## Nb6WAl (Pm-3), neutral W vacancy, 32-atom cell, from the pure elements
DFT-PBEsol results
ΔE_f: 3.18 eV

## CaLa2Zn (P4mm), neutral point defect Va_Zn, pure-element reservoirs, 32-atom supercell
DFT-r2SCAN results
remark: doubtful
ΔE_f: 0.84 eV

## Sc6RuP2 (P31m), neutral Sc vacancy (12-fold site), 27-atom cell, from the pure elements
BEEF-vdW results
remark: doubtful: it includes the strain energy of another functional's geometry
ΔE_f: 1.41 eV

## BaSr4Ca4 (I4/mmm), neutral point defect N_i, pure-element reservoirs, 27-atom supercell
PET-OMat-S (machine-learned potential) results
ΔE_f: -1.83 eV

## Zr2Pd9Ge (P4/mmm), neutral point defect Zr_Pd (site 4 of 4), pure-element reservoirs, 24-atom supercell
optPBE-vdW results
remark: doubtful: it includes the strain energy of another functional's geometry
ΔE_f: 0.58 eV

## SnGe (R3m), neutral Ge vacancy (site 3 of 7), 42-atom cell, Ge-rich
DFT-PBEsol results
ΔE_f: 1.28 eV

## Hf2Zr5NbN8 (P2/m), neutral Zr-on-Hf antisite, 32-atom cell, from the pure elements
DFT-r2SCAN results
ΔE_f: -0.11 eV

## CaLa3Fe4O12 (Pm), neutral point defect Va_O (site 2 of 8), pure-element reservoirs, 40-atom supercell
DFT-HSE06 results
remark: doubtful: it includes the strain energy of another functional's geometry
ΔE_f: 1.71 eV